compound, system, functional, remark, ¹¹⁵In quadrupolar coupling constant C_Q [MHz], quadrupolar asymmetry
amorphous 2:1:1 indium-gallium-zinc oxide, "In atom (bonded to 5 O; to 6 O without the defect; 2.23 Å from the defect) at an O vacancy (charge +2; the missing O was bonded to 2 In and 2 Ga; nearest metals In at 2.2 Å, In at 2.5 Å, Ga at 2.5 Å, Ga at 2.6 Å and In at 3.0 Å)", DFT-r2SCAN, "such values missed their lab check, which had only other elements; a learned potential made the glass; includes a lasting rearrangement of the glass", 258, 0.10
a-InGaZnO₄ cooled at a rate of 270 × 10¹² K/s, "In atom (bonded to 5 O; 3.95 Å from the defect) at an O vacancy holding one H (charge -1; as H on metal; the missing O was bonded to 2 In and 1 Ga; nearest metals In at 1.8 Å, Ga at 2.1 Å, In at 2.4 Å, In at 3.5 Å and Ga at 3.5 Å)", DFT-r2SCAN, "such values missed their lab check, which had only other elements; a learned potential made the glass; it may ionize in a larger cell; metals trap two of the electrons, and in HSE06 such forms are almost never as stable as charge +1", 346, 0.18
amorphous 1:2:1 indium-gallium-zinc oxide, "In atom (with a share of the trapped electrons; neighbours O at 2.15, 2.17 and 2.18 Å; H at 2.43 Å; nearest metal Ga at 2.68 Å; 1.63 Å from the defect) at an O vacancy holding one H (charge -1; as H on metal; the missing O was bonded to 1 In and 2 Ga; nearest metals In at 1.6 Å, Ga at 1.7 Å, Ga at 2.0 Å, Zn at 3.4 Å and In at 3.8 Å)", HSE06 on r2SCAN geometries, "such values missed their lab check, which had only other elements; a learned potential made the glass; metals trap two of the electrons, and in HSE06 such forms are almost never as stable as charge +1", -406, 0.47